Calculated properties

We ran PBEsol on InGa$_{2}$As$_{2}$Sb in #119 and found that its lowest optical phonon at the zone centre (negative if imaginary) is 53.03 cm⁻¹. When In_V in hexagonal S2 Te2 V1 W1 in P-6m2, hexagonal (substitution level 1/4) is calculated with PET-OMat-S (machine-learned potential) (remark: doubtful: it includes the strain energy of another functional's geometry), the substitution energy is 2.71 eV. When the (001) surface of Ba$_{2}$PbF$_{6}$ in #71 (19.2 Å thick layer) is calculated with r2SCAN+rVV10, the surface energy is 0.61 J/m2. We ran HSE06 on the (100) surface of ordered In$_{0.5}$Ga$_{0.25}$Al$_{0.25}$Te in #121 (12.4 Å thick layer) and found that its electron affinity is 4.83 eV. When a neutral native Tl interstitial (Tl$_{\mathrm{i}}$) in NaTlSbCl$_{6}$ in #149 (27-atom simulation cell) is calculated with PBEsol, the density of states within about 0.4 eV of the Fermi level is 0.037 states/eV per atom. When Ni$_{3}$In$_{2}$Se$_{2}$ in #166 is calculated with r2SCAN+rVV10, the density of states within about 0.4 eV of the Fermi level is 0.469 states/eV per atom. We ran HISS on As$_{3}$Se$_{4}$ in #166 and found that its density of states within about 0.2 eV of the Fermi level is 0.374 states/eV per atom. When a sheet of 2H-VS2 in P63/mmc (4 layers) is calculated with r2SCAN+rVV10, the density of states within about 0.2 eV of the Fermi level is 0.151 states/eV per atom, the spin polarisation near the Fermi level is -53.06 % and the largest spin moment on one atom is 1.018 μB. We ran HSE06 on a Hg dopant on an Al site (HgAl) in Pt$_{2}$PdAl in #127 (on 1 of 8 sublattice sites) and found that its substitution energy is 2.96 eV. When a Cu dopant on a Mg site (CuMg) (site 1 of 4) in Ca$_{3}$Mg$_{8}$La in #160 (on 1 of 32 sublattice sites) is calculated with LDA, the density of states within about 0.4 eV of the Fermi level is 0.706 states/eV per atom. When ordered Y$_{3}$Ta$_{0.5}$Nb$_{0.5}$O$_{7}$ in #12 is calculated with HSE06, the lattice constant a is 10.47 Å, the lattice constant b is 7.400 Å and the lattice constant c is 7.453 Å. We ran MACE-MPA-0+D3(BJ) (machine-learned potential) on a neutral S-site vacancy (VS) (site 2 of 3) in BaSbGaS$_{4}$ in #11 (28-atom supercell, elemental reference states) and found that its defect formation energy is 2.26 eV.